At the PBEsol level, a (100)-oriented slab of AgNiO₂ (thickness ≈ 10 Å, indices referred to the ordered cell) shows a unit-cell parameter a of 2.781 angstrom, a cell parameter along the b axis of 6.214 angstrom, an average nearest-neighbor distance ⟨dNN⟩ of 1.898 angstrom and a geometric thickness (center to center of the outermost atoms) of 8.869 angstrom.